According to r²SCAN, monoclinic K₅Ni₂O₆ (space group Cm, #8) has an atomic volume of 21 Å³ per atom.